| compound | symmetry | system | method | remark | result |
|---|---|---|---|---|---|
| KYIn2I5Cl | P1 | - | HISS | - | calculated direct band gap 3.796 eV |
| Ba2Cu3AgO4 | C2/m | -1% uniaxial strain along [010] | DFT-r2SCAN | - | a-axis lattice constant 11.59 Å; unit cell dimension b 5.618 Å; c 5.885 Å; density 6.248 g/cm³; mean nearest-neighbour distance 2.000 Å; shortest Ag–neighbor distance in the first coordination shell 2.098 Å |
| BaAg$_2$GeS$_2$Te$_2$ | C2, monoclinic | - | DFT-PBEsol | - | orientationally averaged effective hole mass (harmonic average) 0.820 m_e |
| Zr$_2$NiAu | P4mm, tetragonal | - | SevenNet-0 (machine-learned potential) | - | stiffness matrix element C44 8.90 GPa; isotropic Poisson ratio (VRH) 0.441; aggregate compressional wave velocity V$_P$ 4.128 km s⁻¹; speed of sound (shear waves, polycrystal) 1.345 km s⁻¹; Debye temperature Θ$_D$ from the average sound velocity 172.3 K |
| Sn2HfS3Se3 | P3m1 | - | DFT (LDA) | - | orientationally averaged effective hole mass (harmonic average) 0.292 m_e |
| Sr$_2$Cr$_2$OSe$_2$F$_2$ | I4/mmm, tetragonal | at 12 gigapascals | DFT-r2SCAN | doubtful: two programs disagree under PBEsol | c 16.93 Å |
| AgAuS$_2$ | C2/m, monoclinic | - | vdW-DF | doubtful: it relaxed to a cell whose proportions differ from the given one's by over 8%; without LO-TO splitting | maximum zone-center phonon frequency (no LO-TO splitting) 288 cm⁻¹ |
| In$_2$Al$_3$GaP$_6$ | P1, triclinic | - | DFT-PBEsol | - | ε(0) 12.0 |
| P | Amm2, orthorhombic | +2% biaxial strain parallel to (001) | r²SCAN+D3(BJ) | - | distance from phosphorus to the furthest atom in its first coordination sphere 2.329 Å; strain perpendicular to the (001) plane -1.130 % |
| In$_2$SSe$_2$ | Cm, monoclinic | - | DFT-HSE06 | - | density 4.729 g/cm³; mean nearest-neighbour distance 2.489 Å; average nearest-neighbor distance around In (CN = 4) 2.576 Å |
| PtTeSe | P3m1, trigonal | - | DFT-r2SCAN | - | calculated VBM–CBM gap 0.00 eV |
| BeAgAuGeS4 | I-4 | - | CAM-B3LYP+SOC | - | lowest optical-branch frequency at the BZ center (negative for an imaginary mode) -36.45 cm⁻¹ |